fluorinated bixbyite In₂O₃(111) with 3.4 F/nm², reaction InI2* + F* → In vacancy + InFI2(g) at a top In atom (originally bonded to 3 O and 3 F), 1.78 nm² cell
functional: HSE06-D3(BJ)//r2SCAN+rVV10
remark: not checked against measurements; a state may be metastable
desorption energy of the etch product: 5.66 eV

ZrF₄ (β polymorph), (-111) surface, reaction Zr(OCH3)* + 3 F* → Zr vacancy + ZrF3(OCH3)(g) at a top Zr atom (originally bonded to 6 F), 1.80 nm² cell
functional: HSE06-D3(BJ)//r2SCAN+rVV10
remark: not checked against measurements
desorption energy of the etch product: 2.69 eV

ScF₃(100) surface at a six-coordinate site, reaction Sc(CH3)3* → Sc vacancy + Sc(CH3)3(g) at a top Sc atom (originally bonded to 6 F), 1.62 nm² cell
functional: ωB97M-V//r2SCAN+rVV10
remark: not checked against measurements; includes a rearrangement of the surface; the vacancy's form may be peculiar to r2SCAN+rVV10
desorption energy of the etch product: 3.97 eV

HfF₄(100) surface with one added formula unit of HfF₄, reaction HfCl2* + 2 F* → HfF2Cl2(g) at the added Hf atom (originally bonded to 6 F), 1.52 nm² cell
functional: HSE06-D3(BJ)//r2SCAN+rVV10
remark: not checked against measurements
desorption energy of the etch product: 1.47 eV

ZnF2(110), reaction Zn(Me2amd)* + F* → Zn vacancy + ZnF(Me2amd)(g) (Me2amd = N,N'-dimethylacetamidinate) at a top Zn atom (originally bonded to 5 F), 1.65 nm² cell
functional: HSE06-D3(BJ)//r2SCAN+rVV10
remark: not checked against measurements
desorption energy of the etch product: 3.60 eV

fluorinated (-111)-oriented slab of monoclinic HfO₂ with 18.3 × 10¹⁴ fluorine atoms per cm², reaction Hf(C2H5)3* + F* → Hf vacancy + HfF(C2H5)3(g) at a top Hf atom (originally bonded to already come out onto the surface, 6.3 Å from its site, and has 6 F), in a rebuilt form of the surface, 1.31 nm² cell
functional: r2SCAN+rVV10
remark: not checked against measurements; the surface has many rebuilt forms, and lower ones may exist; the surface is metastable, as it has a lower form
desorption energy of the etch product: 2.79 eV

AgCl(100) slab, reaction Ag(CF3COO)* → Ag vacancy + Ag(CF3COO)(g) at a top Ag atom (originally bonded to 4 Cl), 1.81 nm² cell
functional: RPBE//r2SCAN+rVV10
remark: not checked against measurements; the whole slab distorted, so it may not be the real surface
desorption energy of the etch product: 0.36 eV

LaCl₃(10-10) slab, reaction La(acac)2* + Cl* → La vacancy + LaCl(acac)2(g) at a top La atom (originally bonded to 8 Cl), 1.96 nm² cell
functional: RPBE//r2SCAN+rVV10
remark: not checked against measurements
desorption energy of the etch product: 0.99 eV

fluorinated wurtzite ZnO (10-10) surface with an F coverage of 11.9 nm⁻², reaction Zn(CO)2* + 2 F* → Zn vacancy + ZnF2(CO)2(g) at a top Zn atom (originally bonded to 4 F and 1 O), 1.34 nm² cell
functional: rev-vdW-DF2//r2SCAN+rVV10
remark: not checked against measurements; a state may be metastable; the surface is metastable, as it has a lower form
desorption energy of the etch product: 2.40 eV

clean (100) surface of MgO, reaction Mg(acac)2* + 2 H* (on O) → Mg vacancy holding 2 H + Mg(acac)2(g) at a top Mg atom (originally bonded to 5 O), 1.41 nm² cell
functional: r2SCAN+rVV10
remark: not checked against measurements; a state may be metastable; crowded by its periodic images
desorption energy of the etch product: 2.67 eV

adsorbate-free α-Al₂O₃(0001), reaction AlCl3(PMe3)2* + 3 H* (on O) → Al vacancy holding 3 H + AlCl3(PMe3)2(g) at a top Al atom (originally bonded to 3 O), 1.37 nm² cell
functional: HSE06-D3(BJ)//r2SCAN+rVV10
remark: not checked against measurements; a state may be metastable
desorption energy of the etch product: 2.78 eV

CoCl₂(10-14) slab, reaction Co(Me2amd)2* → Co vacancy + Co(Me2amd)2(g) (Me2amd = N,N'-dimethylacetamidinate) at a top Co atom (originally bonded to 5 Cl), 1.49 nm² cell
functional: HSE06-D3(BJ)//r2SCAN+rVV10
remark: not checked against measurements; another spin state is close in energy
desorption energy of the etch product: 3.17 eV